Calculated properties

* clean W(110) surface, reaction [C2H3O2]* + HfCp(OMe)3 → OMe* + [C2H3O2]Hf(C5H5)(OMe)2* (HfCp(OMe)3 = (cyclopentadienyl)trimethoxohafnium) at a full inhibitor layer of acetic acid (bound by AcOH → C2H3O2* + ½ H2; 7.4 per nm²), 1.48 nm² supercell: rev-vdW-DF2//r2SCAN+rVV10 (remark: not checked against measurements; from a constrained structure, not a true saddle) E_TS relative to the separated reactants 4.98 eV, activation barrier relative to the adsorbed state 5.45 eV
* the gas-phase dissociation IrHF → IrF + H: CCSD(T)//ωB97X-D3(BJ) (remark: not checked against measurements; includes a large, rough spin-orbit shift; a ground state's spin is unsure) bond dissociation energy at 0 K 2.94 eV
* a free-standing (001) film of 6 cation layers cut from monoclinic (P21/c) ZrO2, with 4 H2O taken up on each face per 27 Å² cell: one-shot HSE06 on r2SCAN+rVV10 orbitals and geometries (remark: not checked against measurements; some molecules are loosely bound and turn easily; sensitive to the arrangement of H; the k-mesh can miss a band edge) average bulk-based EA of the two surfaces 2.25 eV
* reaction Ru(C2H5)(Cp)* → Ru(Cp)* + C2H5* on Ru(0001): optB88-vdW//rev-vdW-DF2 (remark: the same calculation in rev-vdW-DF2 missed its lab check; no saddle, as the path falls straight to the products) top of the proposed energy profile, referenced to the adsorbed reactant 0.23 eV
* the reaction HN(CH3)2* → N(CH3)2* + H* on Si-terminated HfSi(210) (axes b < c < a): harmonic transition-state theory on optB88-vdW//rev-vdW-DF2 (remark: the same calculation in rev-vdW-DF2 missed its lab check on barriers) log10 of the forward rate constant in s⁻¹ at 200 °C 3.8, log10 of the forward rate constant in s⁻¹ at 300 °C 5.5, log10 of the forward rate constant in s⁻¹ at 400 °C 6.7, log10 of the backward rate constant in site⁻¹ s⁻¹ at 300 °C and unit coverages 6.7, reactive sticking coefficient at 300 °C (log10) 0.0
* initially bare Ag(111), after adsorbing 1.2 Cl per nm², reaction 1/2 Cl2(g) → Cl(surface), 0.86 nm² cell: rev-vdW-DF2//r2SCAN+rVV10 (remark: r2SCAN+rVV10 missed its lab check) ΔE_r averaged over coverage from 0 to this value -1.65 eV
* gas-phase dissociative electron attachment e⁻ + NiF(acac) → Ni(acac)⁻ + F, acac: acetylacetonato: r2SCAN-D4//ωB97X-D3(BJ) (remark: not checked against measurements) thermochemical threshold E_th(0 K) 4.29 eV
* amorphous Si3N4 with 4.3 NH2 and 4.3 NH per nm², reaction [CH3O3S]* + MoO2Cl2 → Cl* + [CH3O3S]MoO2Cl at a full inhibitor layer of methanesulfonic acid (bound by MeSO3H + NH2* → CH3SO3* + NH3; 3.4 per nm²), 1.16 nm² cell, gas at 10 Pa: transition-state theory on r2SCAN+rVV10 (remark: not checked against measurements; from a constrained structure, not a true saddle; its edge-sharing tetrahedra may be unusually reactive; one patch of a glass that a learned potential made; the slab has a lower form; with estimated vibrations) log₁₀ of the net reaction rate per surface site (s⁻¹) at 250 °C, side reactions ignored -16.6, log₁₀ of the net reaction rate per surface site (s⁻¹) at 400 °C, side reactions ignored -13.0, log₁₀ of the net reaction rate per surface site (s⁻¹) at 550 °C, side reactions ignored -10.8
* reaction Al(CH₃)₂* + CuCl* → Al(CH₃)₂Cl* + Cu* on the Al-terminated θ-CuAl₂(001) surface: harmonic transition-state theory on r2SCAN+rVV10//rev-vdW-DF2 (remark: the same calculation in rev-vdW-DF2 missed its lab check on barriers; the surface itself rearranges; the saddle is only one stage's, and another may be higher; DFT didn't follow the whole path) log10 of the backward rate constant in site⁻¹ s⁻¹ at 300 °C and unit coverages 8.6
* N/Rh(111) at 0.25 ML coverage: GGA-PBEsol (remark: the added element's arrangement is assumed) work function φ 5.68 eV
* a single Mo adatom on Cu(100) with Ti in a quarter of its top layer: r2SCAN+rVV10 (remark: not checked against measurements; the adatom is metastable, as it's lower once it enters or rearranges the surface; the added element's arrangement is assumed) E_d (hopping, easiest direction) 0.758 eV, adatom–substrate atom exchange barrier 0.252 eV
* SiH2Cl2 adsorbed on Si-terminated IrSi(011) (axes b < a < c): r2SCAN+rVV10//rev-vdW-DF2 (remark: the same calculation in rev-vdW-DF2 missed its lab check on binding energies; some starts fell apart, so it may be short-lived) harmonic ΔG_ads at 200 °C, 10 Pa 0.66 eV, harmonic ΔG_ads at 300 °C, 10 Pa 0.89 eV, harmonic ΔG_ads at 400 °C, 10 Pa 1.12 eV
* Nd-doped monoclinic ZrO₂ (P21/c) with Nd on 6.25% of cation sites and charge-compensating vacancies on 1.56% of O sites, relaxed lattice parameters and positions (zero stress), one Zr₃₀Nd₂O₆₃ SQS, no configurational averaging: HSE06 (remark: not checked against measurements) mean electronic dielectric constant 4.47
* tetragonal rutile tin dioxide, Ru substituting for Sn (Ru_Sn), lowest formation energy configuration for each q: DD-r2SCAN (remark: not checked against measurements) relaxation volume of the defect with charge 0 -4.1 Å^3
* single In atom adsorbed on a suspended 2H-MoSe₂ monolayer: rev-vdW-DF2 (remark: not checked against measurements) uncharged defect formation energy with solid indium as the reservoir 1.26 eV
* InGaZnO₄ (amorphous, low density, 4.75 g/cm³), Ga atom (bonded to 4 O at 1.83 to 1.89 Å), no defects, quench #2: HSE06 on r2SCAN geometries (remark: such values missed their lab check; a learned potential made the glass; the sign means little, as η is near 1) ⁷¹Ga quadrupolar coupling constant C_Q 16.1 MHz
* an isolated pair of neutral Xe and Cs atoms, lowest electronic state found, positive if the Cs end is positive: scalar-relativistic r2SCAN μ at 1.4 Å separation 0.05 D, μ at 1.5 Å separation 0.11 D, μ at 1.6 Å separation -0.31 D, μ at 1.8 Å separation 0.35 D, μ at 2 Å separation 0.79 D, μ at 2.2 Å separation 0.86 D
* Ge (germanium) in Fd3̄m, biaxial tension, ε_xx = ε_yy, σ_zz = 0, z ⊥ (111): r²SCAN average in-plane true stress at 0.8% biaxial strain 1.36 GPa, average in-plane true stress at 2% biaxial strain 3.21 GPa, average in-plane true stress at 4% biaxial strain 5.79 GPa, average in-plane true stress at 6% biaxial strain 7.75 GPa, average in-plane true stress at 8% biaxial strain 9.33 GPa, average in-plane true stress at 10% biaxial strain 10.6 GPa
* amorphous In-Ga-Zn oxide (In:Ga:Zn = 2:1:3), Zn atom (bonded to 4 O at 1.88 to 2.09 Å), defect-free, quenched sample 2: LAK on r2SCAN geometries (remark: such values missed their lab check; a learned potential made the glass) C_Q(⁶⁷Zn) -25.0 MHz
* gaseous BOBr, name: bromooxoboron: ωB97X-D3(BJ) vibrational wavenumber in the harmonic approximation (mode 1 out of 4, lowest first) 392 1/cm, vibrational wavenumber in the harmonic approximation (mode 2 out of 4, lowest first) 394 1/cm, vibrational wavenumber in the harmonic approximation (mode 3 out of 4, lowest first) 556 1/cm, vibrational wavenumber in the harmonic approximation (mode 4 out of 4, lowest first) 2028 1/cm
* gaseous YBr2, name: yttrium dibromide: ωB97M-V without VV10//ωB97X-D3(BJ) total dipole moment 2.80 D
* dissociation of adsorbed H₂ into 2 adsorbed H atoms on Ir(111) at an EtCp coverage of 2.5 nm⁻², surface cell area 1.61 nm²: RPBE//rev-vdW-DF2 (remark: the saddle is mainly another motion than the bond's breaking) E_a,rev (from separately adsorbed products) 1.27 eV, E_TS relative to the gas-phase reactant 0.80 eV
* coincidence interface of tetragonal MoSi2(110) with TiN(001), commensurate 6:12 interface supercell, rotated 1.7°, TiN strained 2.7%/-3.8%: RPBE (remark: not checked against measurements; an idealized interface; the partner is strained, as a thick film wouldn't be) W_sep for cleavage within the MoSi₂, interfacial MoSi₂ layer left on the interface 2.81 J/m²
* intermediate minimum on the potential energy surface for the gas-phase ligand exchange RhCl(CO)₂ + AlI₃ → RhI(CO)₂ + AlClI₂, spin multiplicity 1, containing both the breaking and the forming bonds: PBE0-D3(BJ)//ωB97X-D3(BJ) (remark: not checked against measurements) enthalpy at 298 K with respect to the infinitely separated reactants -203.2 kJ/mol